* MoOBr* → MoBr* + O* on Si-terminated tetragonal MoSi₂(112) with 12.1 O/nm² preadsorbed, lateral cell area: 1.24 nm²: rev-vdW-DF2 (remark: this method missed its lab check on clean surfaces' barriers; the surface itself rearranges; the layer rearranges into a higher form than its reference, and a lower one may exist; the layer has a lower arrangement that the search missed; the barrier may be too high, as the path starts above the reactants' lowest state; may include a further rebuilding of the surface) activation energy (Ea) relative to the adsorbed reactant state 2.38 eV
* the reaction cyclo[C(CH2CH3)CH2CH2CH2CH]* → cyclo[C(CH2CH3)CH2CH2CHCH]* + H* on Al/Ir-terminated IrAl(110): RPBE//rev-vdW-DF2 (remark: the reactant is unbound in this method, so this means little) activation energy (Ea) relative to the adsorbed reactant state 0.77 eV
* the reaction I2* → 2 I* on Si-terminated TaSi2(10-12): optB88-vdW//rev-vdW-DF2 (remark: the same calculation in rev-vdW-DF2 missed its lab check; the saddle is mainly another motion than the bond's breaking) activation energy (Ea) relative to the adsorbed reactant state 0.03 eV, apparent activation energy relative to the gas-phase reactant -0.74 eV
* the reaction BI3* → BI2* + I* on Cu(111): r2SCAN+rVV10//rev-vdW-DF2 (remark: the same calculation in rev-vdW-DF2 missed its lab check) activation energy (Ea) relative to the adsorbed reactant state 0.00 eV, apparent activation energy relative to the gas-phase reactant -2.50 eV
* the reaction Al(CH3CH(CH2)CH3)3Cl* → Al(CH3CH(CH2)CH3)3* + Cl* on Al-terminated γ-TiAl(110): rev-vdW-DF2 (remark: this method missed its lab check) activation energy (Ea) relative to the adsorbed reactant state 0.67 eV
* the reaction CHNH2* → NH2* + CH* on Si-terminated C49-TiSi2(021) (axes a < c < b): r2SCAN+rVV10//rev-vdW-DF2 (remark: the same calculation in rev-vdW-DF2 missed its lab check) activation energy (Ea) relative to the adsorbed reactant state 1.17 eV
* SiCl₂(a) → SiCl(a) + Cl(a) on the Rh(111) facet: RPBE//rev-vdW-DF2 activation energy (Ea) relative to the adsorbed reactant state 0.15 eV, apparent activation energy relative to the gas-phase reactant -2.37 eV
* decomposition of chemisorbed or physisorbed AlFI to surface-bound AlI and F on Al/Ni-terminated NiAl(110): optB88-vdW//rev-vdW-DF2 (remark: the same calculation in rev-vdW-DF2 missed its lab check) activation energy (Ea) relative to the adsorbed reactant state 0.74 eV
* the reaction CH3CCH* → CH2CCH* + H* on Mo(110): rev-vdW-DF2 (remark: this method missed its lab check) activation energy (Ea) relative to the adsorbed reactant state 0.67 eV, apparent activation energy relative to the gas-phase reactant -3.36 eV
* dissociation of adsorbed Mo(PF₃)₆ into adsorbed Mo(PF₃)₅ and PF₃ on the Si-terminated Mo₃Si(110) surface: rev-vdW-DF2 (remark: this method missed its lab check) activation energy (Ea) relative to the adsorbed reactant state 1.34 eV, apparent activation energy relative to the gas-phase reactant 0.86 eV
* CCHC(C)CH(C)O(a) → CCHC(C)CHC(a) + O(a) on the Ru(10-11) facet: RPBE//rev-vdW-DF2 activation energy (Ea) relative to the adsorbed reactant state 0.25 eV
* elementary step CCHCHCCHO* + * → CCHCHC* + HCO* on Ir(111): r2SCAN+rVV10//rev-vdW-DF2 (remark: the same calculation in rev-vdW-DF2 missed its lab check) activation energy (Ea) relative to the adsorbed reactant state 0.61 eV
* SiHCl₃* → SiCl₃* + H* on the Si-terminated NbSi₂(10-12) surface: r2SCAN+rVV10//rev-vdW-DF2 (remark: the same calculation in rev-vdW-DF2 missed its lab check; the saddle is mainly another motion than the bond's breaking) activation energy (Ea) relative to the adsorbed reactant state 0.14 eV, apparent activation energy relative to the gas-phase reactant -0.26 eV
* elementary step Pt(CH₂CHCH₂)* → Pt(CH₂CHCH)* + H* on the Si-terminated (011) surface of PtSi (axes b < a < c): RPBE//rev-vdW-DF2 (remark: the barrier may be too low, as DFT didn't follow the whole path) activation energy (Ea) relative to the adsorbed reactant state 1.07 eV
* reaction Ti(CH3CH(CH3)O)4(NH3)* → Ti(CH3CH(CH3)O)3(NH3)* + CH3CH(CH3)O* on N/Ti-terminated TiN(100): RPBE//rev-vdW-DF2 activation energy (Ea) relative to the adsorbed reactant state 0.95 eV
* CH₃CC* → CH₂CC* + H* on the Si-terminated NiSi₂(111) surface: rev-vdW-DF2 (remark: this method missed its lab check) activation energy (Ea) relative to the adsorbed reactant state 1.23 eV
* AlBrI₃* → AlI₃* + Br* on the Al-terminated Al₃Ta(110) surface: r2SCAN+rVV10//rev-vdW-DF2 (remark: the same calculation in rev-vdW-DF2 missed its lab check; a bond is so stretched that an adsorbate may be little more than its pieces) activation energy (Ea) relative to the adsorbed reactant state 0.06 eV
* dissociation of adsorbed CH₃NC(CH₃)N to adsorbed CH₃CNCH₃ and N on Sc/Si-terminated ScSi(010) (unit cell with c < a < b): r2SCAN+rVV10//rev-vdW-DF2 (remark: the same calculation in rev-vdW-DF2 missed its lab check; the program warned about an electronic state) activation energy (Ea) relative to the adsorbed reactant state 1.09 eV
* CH₃CNC(CH₃)NC(CH₂)CH₂(ads) → CH₂C(CH₂)NC(CH₃)NCCH₂(ads) + H(ads) on Ni-terminated δ-Ni₂Si(100) (axes b < a < c): r2SCAN+rVV10//rev-vdW-DF2 (remark: the same calculation in rev-vdW-DF2 missed its lab check) activation energy (Ea) relative to the adsorbed reactant state 0.69 eV
* reaction Al(CH3)2(Cp)* → Al(CH3)2* + (Cp)* on Al-terminated θ-CuAl2(001): r2SCAN+rVV10//rev-vdW-DF2 (remark: the same calculation in rev-vdW-DF2 missed its lab check; DFT didn't follow the whole path) activation energy (Ea) relative to the adsorbed reactant state 0.27 eV, apparent activation energy relative to the gas-phase reactant -0.94 eV
* dissociation of CH₃CH₂CH* into CH₃CH₂C* and H* on N-terminated ε-TaN(10-11): rev-vdW-DF2 (remark: this method missed its lab check) activation energy (Ea) relative to the adsorbed reactant state 0.36 eV
* decomposition of chemisorbed or physisorbed CH₃OH to surface-bound CH₂OH and H on Ni/Si-terminated NiSi(111): rev-vdW-DF2 (remark: this method missed its lab check) activation energy (Ea) relative to the adsorbed reactant state 1.59 eV, apparent activation energy relative to the gas-phase reactant 0.75 eV
* CH₃CH₂CH* → CH₃CH₂C* + H* on the Al-terminated RuAl(100) surface: r2SCAN+rVV10//rev-vdW-DF2 (remark: the same calculation in rev-vdW-DF2 missed its lab check) activation energy (Ea) relative to the adsorbed reactant state 1.38 eV
* the reaction Al(CH2CHCH2)I* → AlI* + CH2CHCH2* on Al/Rh-terminated RhAl(110): RPBE//rev-vdW-DF2 activation energy (Ea) relative to the adsorbed reactant state 0.19 eV